formula, space group, method, formation energy [eV/atom]
LiCu3, Pm-3m, SevenNet-l3i5 (machine-learned potential), 0.0